{"compound": "BeZn3S3Se", "space_group": "R3m", "system": "(11-20) surface, 5.6 Å film", "method": "PBEsol", "specific surface energy [J/m²]": 0.5}
{"compound": "AuPt", "space_group": "P4/mmm", "system": "(110) surface plane, 10.1 Å film", "method": "EAM (force field)", "specific surface energy [J/m²]": 1.5}
{"compound": "NiCuSeTe", "space_group": "R3m", "system": "(11-20) surface plane, 3.7 Å film", "method": "MACE-MPA-0 (machine-learned potential)", "specific surface energy [J/m²]": 0.2}
{"compound": "titanium monosilicide", "space_group": "Cmmm", "system": "(010) surface plane, 4.1 Å film", "method": "PBE", "remark": "doubtful: it includes the strain energy of another functional's geometry", "specific surface energy [J/m²]": 1.0}